crystal, space group, system, method, La–neighbour distance averaged over the 12 closest atoms [Å]
Sn5PbLaCa, Pmmm, "superlattice, 2/2 stacking", PBEsol, 3.369